DFT results

When a neutral vacant lithium site (Va_Li) in NaTl-type GaLi (32 atoms/cell) is calculated with r2SCAN meta-GGA, the mean outward relaxation of the nearest neighbours around the defect is -0.183 Å. We ran DFT (PBEsol) on a neutral vacant cadmium site (Va_Cd) in alpha-cadmium sulfate (space group Pmn21) (24 atoms/cell) and found that its mean outward relaxation of the nearest neighbours around the defect is 0.026 Å and its greatest distance moved by any host atom is 0.443 Å.